Computed values

r2SCAN meta-GGA run on m-hafnium dioxide, Ir_Hf, spin-polarized, total moment 0 μB at charge state -5 and 1 μB at charge state -6, not the lowest-energy structure but a metastable one at charge state -5 (remark: the same atoms are lower as another defect; an unsure charge correction; one charge would lose its carrier to a band; such energies were too low in their lab check) finished: vertical optical ionization energy, electron to the conduction band, initial charge state -6 = 1.16 eV